Simulation summary

Calculations on an atomically thin sheet of SnPtS2Se2 (+1% uniaxial strain in its plane, at right angles to a shortest lattice vector) with LDA (remark: doubtful) yield an IP of 5.62 eV.

Calculations on a sheet of AlHO2 with PW91 (remark: doubtful) yield an IP of 6.12 eV.

With PBEsol, we obtain for an atomically thin sheet of GeBi2Te4 (-1% uniaxial strain along a shortest lattice vector) (remark: doubtful) an IP of 4.63 eV.

Calculations on an atomically thin sheet of MgH2O2 with PBEsol+U yield an IP of 4.42 eV.

With HSE06, we obtain for an atomically thin sheet of PtSeTe (remark: doubtful) an IP of 6.04 eV.

Calculations on an atomically thin sheet of InGaSSe (+1% uniaxial strain along a shortest lattice vector) with PBEsol+D3(BJ) (remark: doubtful) yield an IP of 5.70 eV.

Calculations on an atomically thin sheet of PbO (lead(II) oxide) (+1% biaxial strain in its plane) with HSE06@PBE yield an IP of 5.35 eV.

Calculations on an atomically thin sheet of MgI2 (magnesium iodide) with HSE06@PBE yield an IP of 6.94 eV.